1. amorphous Co38Fe31B17Hf14: r2SCAN (remark: a learned potential made the glass) density ρ 9.487 g cm⁻³, mean coordination number (MCN) 12.1, average bond length 2.541 angstrom, formation energy -0.0658 eV/atom
2. a-Sn0.49Zn0.26In0.25O1.62: r²SCAN+rVV10 (remark: a learned potential made the glass) density ρ 6.444 g cm⁻³, modulus of elasticity in tension 115 GPa, average coordination number of the cations 5.37, average bond length 2.074 angstrom, formation energy -1.73 eV/atom
3. a-Ge0.05Te0.21Se0.74: r2SCAN (remark: a learned potential made the glass) static relative permittivity 14.6
4. a-Ge0.05Si0.06Te0.1Se0.79: r²SCAN with HSE06's shift (remark: a learned potential made the glass) refractive index at a wavelength of 1550 nm 2.705
5. a-Si0.25As0.05Se0.7: r²SCAN+rVV10 (remark: a learned potential made the glass) density ρ 3.483 g cm⁻³, modulus of elasticity in tension 11.5 GPa, mean coordination number (MCN) 2.55, average bond length 2.312 angstrom, formation energy -0.312 eV/atom
6. a-Si0.61Ti0.24Li0.15O1.775: r2SCAN (remark: a learned potential made the glass) static relative permittivity 6.74
7. a-SiBOxNy (Si:B = 92:8, O:N = 40:60): r²SCAN with HSE06's shift (remark: a learned potential made the glass) computed E_Tauc 4.66 eV, refractive index at a wavelength of 633 nm 1.835
8. a-In0.47Ga0.25Sn0.2Al0.08O1.6: r²SCAN+rVV10 (remark: a learned potential made the glass) density ρ 6.183 g cm⁻³, modulus of elasticity in tension 115 GPa, average coordination number of the cations 5.33, average bond length 2.057 angstrom, formation energy -1.93 eV/atom
9. a-As0.25Te0.07Se0.44S0.24: r²SCAN with HSE06's shift (remark: a learned potential made the glass) refractive index at a wavelength of 1550 nm 2.748
10. amorphous Ta75La25 oxide: r²SCAN with HSE06's shift (remark: a learned potential made the glass) computed E_Tauc 4.75 eV, refractive index at a wavelength of 633 nm 2.109
11. a-Ge0.39Se0.61: r²SCAN+D3 (remark: a learned potential made the glass) formation energy -0.180 eV/atom
12. a-Hf0.72Y0.28O1.86: r²SCAN+rVV10 (remark: a learned potential made the glass) density ρ 8.262 g cm⁻³, modulus of elasticity in tension 134 GPa, average coordination number of the cations 6.45, average bond length 2.165 angstrom, formation energy -3.78 eV/atom
13. amorphous Co0.49Fe0.24Zr0.15Si0.12 alloy: r2SCAN (remark: a learned potential made the glass) density ρ 7.641 g cm⁻³, mean coordination number (MCN) 12.5, average bond length 2.641 angstrom, formation energy -0.142 eV/atom
14. amorphous Ge29Ga14Se57: r²SCAN with HSE06's shift (remark: a learned potential made the glass) refractive index at a wavelength of 1550 nm 2.891
15. a-Ge0.52Zn0.3Hf0.18O1.7: r2SCAN (remark: a learned potential made the glass) static relative permittivity 11.1
16. amorphous Al43B23Na22Si12 oxide: r²SCAN+rVV10 (remark: a learned potential made the glass) density ρ 2.495 g cm⁻³, modulus of elasticity in tension 64.9 GPa, average coordination number of the cations 4.27, average bond length 1.899 angstrom, formation energy -2.87 eV/atom
17. amorphous Fe0.59Y0.21P0.2 alloy: r2SCAN (remark: a learned potential made the glass) density ρ 5.860 g cm⁻³, average bond length 2.761 angstrom, formation energy -0.370 eV/atom
18. glassy silicon phosphorus zinc yttrium oxide (P/(Si+P+Zn+Y) = 0.21, Zn/(Si+P+Zn+Y) = 0.09, Y/(Si+P+Zn+Y) = 0.07): r²SCAN with HSE06's shift (remark: a learned potential made the glass) computed E_Tauc 6.59 eV, refractive index at a wavelength of 633 nm 1.525
19. a-La0.44Ta0.31Al0.25O1.81: r²SCAN+rVV10 (remark: a learned potential made the glass) density ρ 6.432 g cm⁻³, modulus of elasticity in tension 98.9 GPa, average coordination number of the cations 6.13, average bond length 2.223 angstrom, formation energy -3.44 eV/atom
20. amorphous Sn62Zn38 oxide: r2SCAN (remark: a learned potential made the glass) static relative permittivity 15.5
21. amorphous Fe0.66Si0.15B0.19 alloy: r2SCAN (remark: a learned potential made the glass) density ρ 6.803 g cm⁻³, mean coordination number (MCN) 11.9, average bond length 2.459 angstrom, formation energy -0.0590 eV/atom
22. a-Sb0.39Se0.61: r²SCAN with HSE06's shift (remark: a learned potential made the glass) refractive index at a wavelength of 1550 nm 3.346
23. a-In0.53Ga0.47O1.5: r²SCAN with HSE06's shift (remark: a learned potential made the glass) refractive index at a wavelength of 633 nm 2.014
24. a-Al0.46Hf0.29Ta0.25O1.895: r²SCAN+rVV10 (remark: a learned potential made the glass) density ρ 6.603 g cm⁻³, modulus of elasticity in tension 123 GPa, average coordination number of the cations 5.36, average bond length 1.953 angstrom, formation energy -3.30 eV/atom